DFT results

According to GGA-PBEsol, Y-substituted Al0.67Sc0.33N in the rocksalt structure (Y cation-site fraction 2.08%) (fully relaxed Al31Sc16YN48 supercell, one special quasi-random structure) (remark: the same calculation in r2SCAN+rVV10 missed its lab check) has a total energy difference with respect to the wurtzite phase of 38.6 meV per formula unit. At the r²SCAN-D4//ωB97X-D3(BJ) level, electron-impact cracking of AsOCl gas to AsCl⁺ + O + 2e⁻ (remark: not checked against measurements) shows a thermodynamic threshold (T = 0 K) of 14.26 eV. At the transition-state theory on optB88-vdW//r²SCAN+rVV10 level, the reaction OH* + BuPO3H2 → O2P(OH)Bu* + H2O (BuPO3H2 = butylphosphonic acid) on TiN(111) with a full monolayer of O at the next-layer N lattice sites and 1/3 ML H bonded to O (A = 0.93 nm², P = 10 Pa) (remark: r2SCAN+rVV10 missed its lab check on sticking probabilities; from a constrained structure, not a true saddle; with estimated vibrations) shows an Arrhenius activation energy of the reaction from the adsorbed state at 250 °C of 2.43 eV, a log10 of the forward rate constant from the adsorbed state (s⁻¹) at 250 °C of -12.2 and a log10 of the probability of reaction per gas-surface collision at 250 °C of -16.5. According to rev-vdW-DF2, Al/Ni-terminated NiAl(110) with one outermost Al atom replaced by Ta has a height h of Ta above the top atoms of the bare surface of 0.03 Å, a displacement Δr of Ta from its nominal lattice site of 0.03 Å, a shortest d(Ta–Ni) of 2.52 Å, a shortest d(Ta–Al) of 2.90 Å, a net Bader charge of Ta of 0.89 e and a maximum host-atom displacement of 0.08 Å. At the r²SCAN-D4//ωB97X-D3(BJ) level, the gas-phase dissociative electron attachment e⁻ + Hf(NH2)2(NMe2)2 → Hf(NH2)2(NMe2) + NMe2⁻ (remark: not checked against measurements) shows a thermodynamic threshold (T = 0 K) of 3.39 eV. At the ωB97X-D3(BJ) level, gaseous WO2(OH)(OtBu)⁻ (doublet, anion of: (tert-butoxo)(hydroxo)dioxotungsten) shows a sum of Hirshfeld spin populations on O and H of the hydroxo ligand of 0.06 and a Hirshfeld-integrated spin density ρ_s on the tert-butoxide group of 0.10. At the harmonic transition-state theory on optB88-vdW//rev-vdW-DF2 level, the decomposition of the BH adsorbate to B and H adatoms on ruthenium (0001) (remark: the same calculation in rev-vdW-DF2 missed its lab check on barriers) shows a 200 °C forward rate constant, log10(k/s⁻¹) of 9.5, a 300 °C forward rate constant, log10(k/s⁻¹) of 10.1, a 400 °C forward rate constant, log10(k/s⁻¹) of 10.5 and a common logarithm of the rate constant of the back reaction in s⁻¹ per site, at 300 °C and unit coverages of 10.2. According to ωB97M-V/SMD//B3LYP-D4 with no outer waters, the [Hf(C5H7O2)(OH)(H2O)4]²⁺ complex in water (pentagonal bipyramidal, singlet, ligand bound by 2 carbonyl O; ligand, in any protonation state: acetylacetonate) has a lowest Wiberg bond order from Hf to the ligand's carbonyl O of 0.53, a highest Wiberg bond order from Hf to the ligand's carbonyl O of 0.55, a WBI of the Hf–O(hydroxide) bond of 1.07, a min. Hf–O(aqua) Wiberg bond order (WBO) of 0.34 and a max Wiberg BO for Hf–aqua bonds of 0.38. According to HSE06 (partly with r²SCAN force constants) + T-matrix and Boltzmann transport, F at the N position in gallium nitride (neutral defect, fluorine relaxed off-site into a vacancy–interstitial-like configuration, averaged over crystal directions) (remark: the same calculation in r2SCAN missed its lab check; rough, as it's largely extrapolated to long waves; rough, as an atom is too loosely held to be harmonic) has a lattice thermal conductivity at 300 K for a defect concentration of 1 × 10²¹ cm⁻³ of 23.0 W/(m K). At the RPBE//rev-vdW-DF2 level, BN on the Si-terminated PtSi(011) surface (axes b < a < c) (remark: the same calculation in rev-vdW-DF2 missed its lab check) shows a formation energy taking BH3(g), NH3(g) and H2(g) as reference states of 0.06 eV. According to LAK on r²SCAN geometries, an O atom (bonded to 3 Ga at 1.86 to 1.89 Å) (the lower in coupling of 2 such) in amorphous In-Ga-Zn oxide (In:Ga:Zn = 1:3:2) (defect-free, quenched sample 4) (remark: such values missed their lab check; a learned potential made the glass) has an oxygen-17 quadrupolar coupling C_Q of 5.54 MHz. According to LAK on r²SCAN geometries, a Zn atom (neighbours O at 1.99, 2.00, 2.04 and 2.06 Å; nearest metal Zn at 3.05 Å; 3.54 Å from the defect) at interstitial H (charge +1; as a hydroxyl; nearest metals Zn at 2.5 Å, In at 2.6 Å, Ga at 2.6 Å, In at 3.3 Å and Ga at 3.4 Å) in amorphous phase of In-Ga-Zn-O with 4:2:3 cation stoichiometry (remark: such values missed their lab check; a learned potential made the glass; includes a lasting rearrangement of the glass) has a C_Q (e²qQ/h) of ⁶⁷Zn of 36.6 MHz and an EFG asymmetry parameter η of 0.22. According to r²SCAN+rVV10, the reaction C2H5* + H* → C2H6(g) (recombinative desorption) at the two atoms of one dimer (In-C2H5 and P-H) on otherwise clean InP(001) with the (2×4) mixed-dimer reconstruction (2.77 nm² slab cell) (remark: the surface rearranged as it relaxed) has a d(C–H) at the TS (bond formed) of 1.59 Å, a TS bond length of the In–C bond that is cleaved of 2.40 Å, a TS bond length of the P–H bond that is cleaved of 1.66 Å and a minimum possible magnitude of the imaginary frequency at the saddle point of 1174 cm^-1. At the LAK on r²SCAN geometries level, an O atom (bonded to 4 In at 2.15 to 2.35 Å) in amorphous InGaZnO4 (cooled at 3 K/ps) (defect-free, quenched sample 5) (remark: such values missed their lab check; a learned potential made the glass) shows an oxygen-17 quadrupolar coupling C_Q of 2.74 MHz. At the PBE0-D3(BJ) level, gaseous AlMe2(iBu) shows a molecular dipole moment of 0.11 D, an E(HOMO) of -7.10 eV, a calculated frontier orbital energy gap of 6.68 eV, a zero point energy of 502.5 kJ/mol, a standard molar entropy at 298 K of 448 J/(mol K) and a harmonic wavenumber of the strongest infrared band of 751 cm^-1. According to r²SCAN+rVV10, the etch step (*O)SiF3 + HCOOH(g) → *OH + SiF3(OCHO)(g) (HCOOH breaking the last Si-O back bond; once the site has reacted with 2 HF) on a-SiO2 surface with OH coverage of 4.1 nm⁻² (at the silicon atom originally bound to fluorine at 1.56, 1.57 and 1.57 Å and to oxygen at 1.60 Å, with the 1.60 Å bond being cleaved, 1.45 nm² slab model) (remark: one patch of a glass that a learned potential made; one site of one small amorphous model; the saddle covers only a later part of the step; the surface is metastable, as it has a lower form) has a Si-O distance at the transition state (a bond that the reaction forms) of 1.64 Å, a O-H distance at the transition state (a bond that the reaction forms) of 0.98 Å, a scissile O–H bond length in the transition structure of 1.80 Å and a scissile Si–O bond length in the transition structure of 2.31 Å. At the transition-state theory on CCSD(T)//PBE0-D3(BJ) with Lindemann falloff level, the gas-phase reaction Si(CH3)3(OC(CH3)(CHC(CH3)(O))) → Hacac + Si(CH2)(CH3)2 (Hacac: acetylacetone (enol)) (remark: the same calculation in ωB97M-V missed its lab check on main-group rates) shows a log10 of the rate constant in s⁻¹ at 300 °C in 100 Pa of N2 of -14.6. According to optB88-vdW//r²SCAN+rVV10, the reaction N-H* + HfCl4 → N-HfCl3* + HCl on amorphous Si3N4 surface with 4.3 NH2 nm⁻² and 4.3 NH nm⁻² (lateral cell area: 1.16 nm²) (remark: r2SCAN+rVV10 missed its lab check on barriers; its edge-sharing tetrahedra may be unusually reactive; one patch of a glass that a learned potential made; the slab has a lower form) has an energy barrier with respect to the adsorbed state of 0.80 eV and an energy of the transition state with respect to the separated reactants of -1.22 eV. At the r²SCAN+rVV10 + harmonic transition-state theory on rescaled rev-vdW-DF2 geometries and vibrations level, boron in-diffusion at Rh(111) (1.8 × 10¹⁴ B atoms/cm², migration from the most favorable site no deeper than 2.15 Å to the most favorable one 2.15–4.3 Å deep) (remark: not checked against measurements; the slab may have a lower magnetic state) shows a log₁₀ rate constant (s⁻¹) at 200 °C of -19.9, a log₁₀ rate constant (s⁻¹) at 300 °C of -14.2 and a log₁₀ rate constant (s⁻¹) at 400 °C of -10.1. According to scalar-relativistic MP2, an isolated pair of neutral Kr atoms (lowest electronic state found, relative to the separate atoms) (remark: the same calculation in r2SCAN missed its lab check on noble gases' repulsion below 80 eV) has an interaction energy ΔE_int at 0.6 Å of 1148.1 eV, an interaction energy ΔE_int at 0.7 Å of 659.9 eV, an interaction energy ΔE_int at 0.8 Å of 410.9 eV, an interaction energy ΔE_int at 0.9 Å of 271.6 eV, an interaction energy ΔE_int at 1 Å of 185.7 eV and an interaction energy ΔE_int at 1.1 Å of 128.8 eV. At the B3LYP-D4/C-PCM level, the first transition state in the aqueous cleavage of the Si-N bond of Si(NHSiH3)2(OH)-NHSiH3 (a cluster model of silicon nitride) by acid hydrolysis with H3O⁺ (3 further explicit waters, etchant at 1 mol/L, associative path; at this point: Si-O forms) shows a length of the Si–N bond to the leaving group of 1.887 Å, a magnitude of the imaginary wavenumber of 30 cm^-1, a d(Si–O) of the forming bond of 2.717 Å and a ∠(incoming group···central atom–leaving group) of 177 °. At the r²SCAN-D4//ωB97X-D3(BJ) level, the gas-phase dissociative electron attachment e⁻ + Ir(MeCp)(C4H6) → Ir(C4H6)⁻ + MeCp (ligand: butadiene) (remark: not checked against measurements) shows a thermodynamic threshold (T = 0 K) of 4.12 eV. According to HSE, Mg on a lattice site in silicon (ground-state structure at each charge state q) has an acceptor level (0/−) above E_v of 0.47 eV, a rate of change with pressure of E_T − E_V for the (0/-1) level of -3 meV/GPa and a pressure derivative of the (0/-1) level depth below the conduction-band minimum of -14 meV/GPa. At the ωB97M-V/C-PCM//B3LYP-D4 level, the rupture of the Si–O linkage in an anionic cluster model of borosilicate glass, SiF3-OB(OH)3⁻, by HF with water as solvent (with 3 extra explicit water molecules and 1 M etchant, via an associative route) (remark: this method missed its lab check; in ωB97M-V/SMD it lies below a neighboring minimum, so is no barrier from that side) shows a ΔG(TS4) vs. separated reactants (H transfer, 25 °C) of -25.3 kJ/mol.